DFT results

Compound, System, Theory, Remark, Activation energy from the adsorbed state [eV], TS energy relative to separated reactants [eV]
"Ge(100)-(2×1), with one H on each dimer atom", "reaction Ge-H* + GeCl4 → Ge-Cl* + GeHCl3, 1.28 nm² cell", r2SCAN+rVV10, this method missed its lab check on barriers, 1.16, 0.79